With r2SCAN with HSE06's shift, we obtain for melt-quenched amorphous Hf$_{0.83}$Lu$_{0.12}$La$_{0.05}$O$_{1.915}$ (remark: a learned potential made the glass) a theoretical Tauc gap of 5.51 eV and a refractive index at 633 nm of 2.076.